DFT results

Formula & Case & Functional & Remark & Result \\
\hline
reaction CH2C(C)CC(CH)CH2* + O* → CH2C(C)CC(CH)CH* + OH* on the Ru(10-15) surface & - & harmonic transition-state theory on r2SCAN+rVV10//rev-vdW-DF2 & the same calculation in rev-vdW-DF2 missed its lab check on barriers & log10 of the forward rate constant in s⁻¹ (200 °C, per site at unit coverages) -5.5; log10 of the forward rate constant in s⁻¹ (300 °C, per site at unit coverages) -2.3; log10 of the forward rate constant in s⁻¹ (400 °C, per site at unit coverages) 0.0; log10 of the backward rate constant in s⁻¹ (300 °C, per site at unit coverages) 4.8 \\
BCl2* dissociation to BCl* + Cl* at the (111) surface of nickel & - & harmonic transition-state theory on optB88-vdW//rev-vdW-DF2 & the same calculation in rev-vdW-DF2 missed its lab check on barriers & log10 of the forward rate constant in s⁻¹ (200 °C) 11.1; log10 of the forward rate constant in s⁻¹ (300 °C) 11.3; log10 of the forward rate constant in s⁻¹ (400 °C) 11.5; log10 of the backward rate constant in s⁻¹ (300 °C, per site at unit coverages) 3.9 \\
CH3NCH2CHN(CH3)CH3(a) → CH3NCH2CHN(CH2)CH3(a) + H(a) on NiSi(111)-Ni/Si & - & harmonic transition-state theory on rev-vdW-DF2 & this method missed its lab check on barriers & log10 of the forward rate constant in s⁻¹ (200 °C) 3.2; log10 of the forward rate constant in s⁻¹ (300 °C) 5.1; log10 of the forward rate constant in s⁻¹ (400 °C) 6.5; log10 of the backward rate constant in s⁻¹ (300 °C, per site at unit coverages) 2.6 \\
Rh(CH2CHCH2)3(ads) → Rh(CH2CHCH2)2(ads) + CH2CHCH2(ads) on H-covered Rh(111), initial H coverage 12.7 atoms nm⁻² & 1.57 nm² cell & harmonic transition-state theory on r2SCAN+rVV10//rev-vdW-DF2 & the same calculation in rev-vdW-DF2 missed its lab check on clean surfaces' barriers; DFT didn't follow the whole path; the slab's lower magnetic state isn't used; may be too fast, as any rise to the separated fragments isn't counted & log10 of the forward rate constant in s⁻¹ (200 °C) 10.2; log10 of the forward rate constant in s⁻¹ (300 °C) 10.6; log10 of the forward rate constant in s⁻¹ (400 °C) 10.9 \\
reaction Ti(CH3)2Cp2* → Ti(cyclo[CCHCHCHCH])(CH3)2(Cp)* + H* on Si-terminated C54-TiSi2(111) & - & harmonic transition-state theory on r2SCAN+rVV10//rev-vdW-DF2 & the same calculation in rev-vdW-DF2 missed its lab check on barriers & log10 of the forward rate constant in s⁻¹ (200 °C) 0.9; log10 of the forward rate constant in s⁻¹ (300 °C) 2.7; log10 of the forward rate constant in s⁻¹ (400 °C) 3.9; log10 of the backward rate constant in s⁻¹ (300 °C, per site at unit coverages) -0.4; log10 of the reaction probability per collision from the gas (300 °C) -8.9 \\
dissociation of adsorbed Al(CH3CH(CH2)CH3)Cl2 into adsorbed AlCl2 and adsorbed CH3CH(CH2)CH3 on Al/Sc-terminated Al3Sc(111) & - & harmonic transition-state theory on r2SCAN+rVV10//rev-vdW-DF2 & the same calculation in rev-vdW-DF2 missed its lab check on barriers & log10 of the forward rate constant in s⁻¹ (200 °C) 3.0; log10 of the forward rate constant in s⁻¹ (300 °C) 4.7; log10 of the forward rate constant in s⁻¹ (400 °C) 5.9; log10 of the backward rate constant in s⁻¹ (300 °C, per site at unit coverages) 6.4; log10 of the reaction probability per collision from the gas (300 °C) 0.0 \\
Mo(CH2CHCHCH2)* dissociation to Mo(CH2CHCHCH)* + H* at the (110) surface of molybdenum & - & harmonic transition-state theory on r2SCAN+rVV10//rev-vdW-DF2 & the same calculation in rev-vdW-DF2 missed its lab check on barriers & log10 of the forward rate constant in s⁻¹ (200 °C) 6.2; log10 of the forward rate constant in s⁻¹ (300 °C) 7.4; log10 of the forward rate constant in s⁻¹ (400 °C) 8.3; log10 of the backward rate constant in s⁻¹ (300 °C, per site at unit coverages) 2.9 \\
AlH3F(a) → AlH2F(a) + H(a) on RhAl(110)-Al/Rh & - & harmonic transition-state theory on RPBE//rev-vdW-DF2 & - & log10 of the forward rate constant in s⁻¹ (200 °C) 12.6; log10 of the forward rate constant in s⁻¹ (300 °C) 12.7; log10 of the forward rate constant in s⁻¹ (400 °C) 12.8; log10 of the backward rate constant in s⁻¹ (300 °C, per site at unit coverages) 7.6 \\
MoI4* + SiCl3* → MoI3* + SiCl3I* on Mo3Si(110) (Si termination) & - & harmonic transition-state theory on r2SCAN+rVV10//rev-vdW-DF2 & the same calculation in rev-vdW-DF2 missed its lab check on barriers & log10 of the forward rate constant in s⁻¹ (200 °C, per site at unit coverages) 5.9; log10 of the forward rate constant in s⁻¹ (300 °C, per site at unit coverages) 7.1; log10 of the forward rate constant in s⁻¹ (400 °C, per site at unit coverages) 7.9 \\
reaction Co(EtCp)2* + H* → Co(EtCp)* + EtCpH* on Si-terminated CoSi2(111) & EtCpH: 1-ethylcyclopentadiene & harmonic transition-state theory on rev-vdW-DF2 & this method missed its lab check on barriers; the path may rise further; only an estimate, as no saddle converged & log10 of the forward rate constant in s⁻¹ (200 °C, per site at unit coverages) -9.0; log10 of the forward rate constant in s⁻¹ (300 °C, per site at unit coverages) -5.0; log10 of the forward rate constant in s⁻¹ (400 °C, per site at unit coverages) -2.3; log10 of the backward rate constant in s⁻¹ (300 °C, per site at unit coverages) -15.4 \\
elementary step *WO2Cl2 + *BH2 → *WO2Cl + *BH2Cl on the W(110) surface & - & harmonic transition-state theory on rev-vdW-DF2 & this method missed its lab check on barriers; a pose with a barely broken bond is lower; an earlier saddle may be higher & log10 of the forward rate constant in s⁻¹ (200 °C, per site at unit coverages) 6.1; log10 of the forward rate constant in s⁻¹ (300 °C, per site at unit coverages) 7.2; log10 of the forward rate constant in s⁻¹ (400 °C, per site at unit coverages) 7.9 \\
reaction CHCHCC(C)O* + O* → CCHCC(C)O* + OH* on the Ir(211) surface & - & harmonic transition-state theory on rev-vdW-DF2 & this method missed its lab check on barriers & log10 of the forward rate constant in s⁻¹ (200 °C, per site at unit coverages) -6.7; log10 of the forward rate constant in s⁻¹ (300 °C, per site at unit coverages) -3.3; log10 of the forward rate constant in s⁻¹ (400 °C, per site at unit coverages) -0.9; log10 of the backward rate constant in s⁻¹ (300 °C, per site at unit coverages) -1.0 \\
the reaction CHCHCHCHCC* → CCHCHCHCC* + H* on Si-terminated tetragonal WSi2(112) & - & harmonic transition-state theory on rev-vdW-DF2 & this method missed its lab check on barriers; the surface itself rearranges & log10 of the forward rate constant in s⁻¹ (200 °C) 1.9; log10 of the forward rate constant in s⁻¹ (300 °C) 3.9; log10 of the forward rate constant in s⁻¹ (400 °C) 5.3; log10 of the backward rate constant in s⁻¹ (300 °C, per site at unit coverages) 2.2 \\
the reaction RuF* → Ru* + F* on Ru/Si-terminated CsCl-type RuSi(110) & - & harmonic transition-state theory on rev-vdW-DF2 & this method missed its lab check on barriers & log10 of the forward rate constant in s⁻¹ (200 °C) 4.2; log10 of the forward rate constant in s⁻¹ (300 °C) 5.6; log10 of the forward rate constant in s⁻¹ (400 °C) 6.6; log10 of the backward rate constant in s⁻¹ (300 °C, per site at unit coverages) 7.2 \\
cyclo[C(CH2CH3)(SiH2)CHCHCHCH]* → cyclo[C(CH2CH3)(SiH)CHCHCHCH]* + H* on the Si-terminated (111) surface of NiSi2 & - & harmonic transition-state theory on rev-vdW-DF2 & this method missed its lab check on barriers & log10 of the forward rate constant in s⁻¹ (200 °C) 9.2; log10 of the forward rate constant in s⁻¹ (300 °C) 9.9; log10 of the forward rate constant in s⁻¹ (400 °C) 10.4; log10 of the backward rate constant in s⁻¹ (300 °C, per site at unit coverages) 6.9 \\
the reaction SiH3N(C(CH3)(NCH(CH3)2))(CH(CH3)2)* → iPr-amd* + SiH3* on Co(0001) & iPr-amd: N,N'-diisopropylacetamidinate & harmonic transition-state theory on RPBE//rev-vdW-DF2 & the path may rise further; it probably has a faster way to split; only an estimate, as no saddle converged; further bonds break past the saddle; the reactant is unbound in this method, so this means little & log10 of the forward rate constant in s⁻¹ (200 °C) 1.8; log10 of the forward rate constant in s⁻¹ (300 °C) 3.4; log10 of the forward rate constant in s⁻¹ (400 °C) 4.6 \\
N(CH3)2* -> CH3NCH2* + H* on IrSi(011) with Si termination, in the b < a < c setting & - & harmonic transition-state theory on RPBE//rev-vdW-DF2 & - & log10 of the forward rate constant in s⁻¹ (200 °C) 4.6; log10 of the forward rate constant in s⁻¹ (300 °C) 5.9; log10 of the forward rate constant in s⁻¹ (400 °C) 6.8; log10 of the backward rate constant in s⁻¹ (300 °C, per site at unit coverages) 10.4 \\
the reaction CCCC(CF2)O* → CCCC(CF)O* + F* on Al-terminated θ-CuAl2(001) & - & harmonic transition-state theory on rev-vdW-DF2 & this method missed its lab check on barriers & log10 of the forward rate constant in s⁻¹ (200 °C) 8.8; log10 of the forward rate constant in s⁻¹ (300 °C) 9.5; log10 of the forward rate constant in s⁻¹ (400 °C) 10.0 \\
C2H4(a) → CH2CH(a) + H(a) on NiAl(110)-Al/Ni & - & harmonic transition-state theory on rev-vdW-DF2 & this method missed its lab check on barriers & log10 of the forward rate constant in s⁻¹ (200 °C) 4.4; log10 of the forward rate constant in s⁻¹ (300 °C) 5.8; log10 of the forward rate constant in s⁻¹ (400 °C) 6.7; log10 of the backward rate constant in s⁻¹ (300 °C, per site at unit coverages) 7.0; log10 of the reaction probability per collision from the gas (300 °C) -6.4 \\
dissociation of SiCl3* into SiCl2* and Cl* on the Si-terminated TiSi(210) surface (lattice parameters b < c < a) & - & harmonic transition-state theory on optB88-vdW//rev-vdW-DF2 & the same calculation in rev-vdW-DF2 missed its lab check on barriers & log10 of the forward rate constant in s⁻¹ (200 °C) 11.8; log10 of the forward rate constant in s⁻¹ (300 °C) 12.0; log10 of the forward rate constant in s⁻¹ (400 °C) 12.1; log10 of the backward rate constant in s⁻¹ (300 °C, per site at unit coverages) 10.3 \\
the reaction Al(N(CH3)2)3Br* → Al(N(CH3)2)2Br* + N(CH3)2* on Al-terminated γ-TiAl(110) & - & harmonic transition-state theory on rev-vdW-DF2 & this method missed its lab check on barriers & log10 of the forward rate constant in s⁻¹ (200 °C) 7.5; log10 of the forward rate constant in s⁻¹ (300 °C) 8.5; log10 of the forward rate constant in s⁻¹ (400 °C) 9.2; log10 of the backward rate constant in s⁻¹ (300 °C, per site at unit coverages) 2.3 \\
dissociation of adsorbed CH3C(CH2)NH2 into adsorbed CH2C(CH2)NH2 and H on Mo/N-terminated β-Mo2N(001) & - & harmonic transition-state theory on r2SCAN+rVV10//rev-vdW-DF2 & the same calculation in rev-vdW-DF2 missed its lab check on barriers & log10 of the forward rate constant in s⁻¹ (200 °C) 8.1; log10 of the forward rate constant in s⁻¹ (300 °C) 8.9; log10 of the forward rate constant in s⁻¹ (400 °C) 9.5; log10 of the reaction probability per collision from the gas (300 °C) 0.0 \\
CH2CHCHCH(a) → CHCHCHCH(a) + H(a) on TiN(100)-N/Ti & - & harmonic transition-state theory on RPBE//rev-vdW-DF2 & - & log10 of the forward rate constant in s⁻¹ (200 °C) -1.4; log10 of the forward rate constant in s⁻¹ (300 °C) 1.0; log10 of the forward rate constant in s⁻¹ (400 °C) 2.7; log10 of the backward rate constant in s⁻¹ (300 °C, per site at unit coverages) 8.1 \\
AlH2F(ads) → AlHF(ads) + H(ads) on Al-terminated Al3Ta(110) & - & harmonic transition-state theory on RPBE//rev-vdW-DF2 & - & log10 of the forward rate constant in s⁻¹ (200 °C) 6.7; log10 of the forward rate constant in s⁻¹ (300 °C) 8.0; log10 of the forward rate constant in s⁻¹ (400 °C) 8.9; log10 of the reaction probability per collision from the gas (300 °C) 0.0 \\